amorphous SiO2 with 4.1×10¹⁴ OH/cm², reaction O-H* + HfCl4 → O-HfCl3* + HCl at a full inhibitor layer of CF3COOH (bound by CF3COOH + OH* → C2O2F3* + H2O; 3.4 per nm²), less one molecule per cell,, surface cell area 1.45 nm², p = 10 Pa / transition-state theory on optB88-vdW//r2SCAN+rVV10 (remark: not checked against measurements; one patch of a glass that a learned potential made; the slab has a lower form; with estimated vibrations) / log10 of the net rate per site in s⁻¹, ignoring competing reactions (150 °C) 4.0 / log10 of the net rate per site in s⁻¹, ignoring competing reactions (250 °C) 3.4 / log10 of the net rate per site in s⁻¹, ignoring competing reactions (350 °C) 2.8
bare W(110), reaction [C5H14NSi]* + HfCp2Me2 → Me* + [C5H14NSi]Hf(C5H5)2Me* (HfCp2Me2 = bis(cyclopentadienyl)dimethylhafnium) at a full inhibitor layer of (dimethylamino)trimethylsilane (bound by SiMe3(NMe2) → SiC5H14N* + ½ H2; 2.0 per nm²), 1.48 nm² cell, gas at 10 Pa / transition-state theory on rev-vdW-DF2//r2SCAN+rVV10 (remark: not checked against measurements; from a constrained structure, not a true saddle; other bonds change too; the product can fall back, so it assumes a further step that takes 1 s; with estimated vibrations) / log10 of the net rate per site in s⁻¹, ignoring competing reactions (150 °C) -19.4 / log10 of the net rate per site in s⁻¹, ignoring competing reactions (250 °C) -16.5 / log10 of the net rate per site in s⁻¹, ignoring competing reactions (350 °C) -15.9
a-Si3N4 with 4.3 NH2/nm² and 4.3 NH/nm², reaction RuCpEt(CO)2 → RuC9H10O2* (in which the surface's Si-N bond parts; RuCpEt(CO)2 = dicarbonyl(cyclopentadienyl)(ethyl)ruthenium) at a full inhibitor layer of acetylacetone (enol) (bound by Hacac + NH2* → C5H7O2* + NH3; 3.4 per nm²), surface cell area 1.16 nm², p = 10 Pa / transition-state theory on r2SCAN+rVV10 (remark: not checked against measurements; from a constrained structure, not a true saddle; its edge-sharing tetrahedra may be unusually reactive; one patch of a glass that a learned potential made; the final products' energy is unknown; the slab has a lower form; with estimated vibrations) / log10 of the net rate per site in s⁻¹, ignoring competing reactions (150 °C) -59.5 / log10 of the net rate per site in s⁻¹, ignoring competing reactions (250 °C) -48.6 / log10 of the net rate per site in s⁻¹, ignoring competing reactions (350 °C) -41.2
clean Ru(0001) surface, reaction [C6H13S]* + HfCl4 → Cl* + [C6H13S]HfCl3* at a full inhibitor layer of hexanethiol (bound by HexSH → C6H13S* + ½ H2; 5.7 per nm²), less one molecule per cell,, surface cell area 1.57 nm², p = 10 Pa / transition-state theory on optB88-vdW//r2SCAN+rVV10 (remark: not checked against measurements; from a constrained structure, not a true saddle; the product can fall back, so it assumes a further step that takes 1 s; the top may be a constrained point on the way into the layer; with estimated vibrations) / log10 of the net rate per site in s⁻¹, ignoring competing reactions (150 °C) -5.4 / log10 of the net rate per site in s⁻¹, ignoring competing reactions (250 °C) -6.9 / log10 of the net rate per site in s⁻¹, ignoring competing reactions (350 °C) -7.8
amorphous HfO2 with 6.7×10¹⁴ OH/cm², reaction C3H9OSi* + H* → C3H10OSi at a full inhibitor layer of (dimethylamino)trimethylsilane (bound by SiMe3(NMe2) + H* → SiC3H9* + C2H7N; 2.5 per nm²), 1.19 nm² supercell / transition-state theory on optB88-vdW//r2SCAN+rVV10 (remark: r2SCAN+rVV10 missed its lab check on layers' densities and losses; one patch of a glass that a learned potential made) / log10 of the net rate per site in s⁻¹, ignoring competing reactions (150 °C) -7.4 / log10 of the net rate per site in s⁻¹, ignoring competing reactions (250 °C) -2.5 / log10 of the net rate per site in s⁻¹, ignoring competing reactions (350 °C) 0.8 / log10 of the net rate per site in s⁻¹, ignoring competing reactions (450 °C) 3.1
bare TiN(100), reaction Ru(dmbd)(CO)3 → Ru(CO)3* + dmbd* (Ru(dmbd)(CO)3 = tricarbonyl(2,3-dimethylbutadiene)ruthenium) at a full inhibitor layer of acetylacetone (enol) (bound by Hacac → C5H7O2* + ½ H2; 3.4 per nm²), 1.78 nm² cell, gas at 10 Pa / transition-state theory on rev-vdW-DF2//r2SCAN+rVV10 (remark: not checked against measurements; from a constrained structure, not a true saddle; its electronic state is in doubt; the final products' energy is unknown; with estimated vibrations) / log10 of the net rate per site in s⁻¹, ignoring competing reactions (150 °C) -77.2 / log10 of the net rate per site in s⁻¹, ignoring competing reactions (250 °C) -63.1 / log10 of the net rate per site in s⁻¹, ignoring competing reactions (350 °C) -53.5
amorphous Al2O3 with 7.2×10¹⁴ OH/cm², reaction Ta(NMe2)5 → Ta(NMe2)4* + NMe2* (Ta(NMe2)5 = pentakis(dimethylamido)tantalum), surface cell area 1.11 nm², p = 10 Pa / transition-state theory on rev-vdW-DF2//r2SCAN+rVV10 (remark: this method missed its lab check on sticking probabilities; a higher saddle may lie on the way; a lower path may exist; crowded by its periodic images; includes a rearrangement of the surface; one patch of a glass that a learned potential made; other bonds change too; the slab has a lower form; with estimated vibrations) / log10 of the net rate per site in s⁻¹, ignoring competing reactions (150 °C) -20.7 / log10 of the net rate per site in s⁻¹, ignoring competing reactions (250 °C) -17.4 / log10 of the net rate per site in s⁻¹, ignoring competing reactions (350 °C) -15.1 / log10 of the net rate per site in s⁻¹, ignoring competing reactions (450 °C) -13.4
clean Cu(111) surface, reaction Mo(NMe2)4 → Mo(NMe2)3* + NMe2* (Mo(NMe2)4 = tetrakis(dimethylamido)molybdenum), surface cell area 0.88 nm², p = 10 Pa / transition-state theory on rev-vdW-DF2//r2SCAN+rVV10 (remark: this method missed its lab check on sticking probabilities; crowded by its periodic images; the product can fall back, so it assumes a further step that takes 1 s; the saddle may be that of another motion) / log10 of the net rate per site in s⁻¹, ignoring competing reactions (150 °C) -0.9 / log10 of the net rate per site in s⁻¹, ignoring competing reactions (250 °C) -3.8 / log10 of the net rate per site in s⁻¹, ignoring competing reactions (350 °C) -5.8 / log10 of the net rate per site in s⁻¹, ignoring competing reactions (450 °C) -7.1